DFT results

Calculations on Zn-site Ga in ZnCdMg₂O₄ (P-4m2, #115) (1 in 8) with MACE-MPA-0 (machine-learned potential) yield a substitution energy of -0.79 eV. Calculations on KAs₂ (010) (C2/m, #12) (10.9 Å film) with r2SCAN yield a surface energy of 0.40 J/m². Calculations on As-site Pb in KCsAs₂P (Fmmm, #69) (1 in 12) with LDA (remark: doubtful) yield a net spin moment of the cell of 0.199 μB and a largest spin moment on one atom of 0.057 μB. With LDA, we obtain for a (10-10) film of Ni2InGa2 (about 11 Å thick (on the ordered crystal's own axes), with Pb for the outermost Ga) a density of states within about 0.2 eV of the Fermi level of 0.548 states/eV per atom.